Calculated properties

Fe4Co3Pd in P4/mmm was studied in PBE, where its density of states N(E) averaged over approximately E_F ± 0.2 eV equals 0.969 states/eV per atom, its degree of spin polarisation around E_F equals -70.14 % and its maximum site-projected spin moment equals 2.839 μ_B. Within MS2, SnPb5 in I-4m2 (at 1 GPa) is found to have a density of states N(E) averaged over approximately E_F ± 0.2 eV of 0.216 states/eV per atom.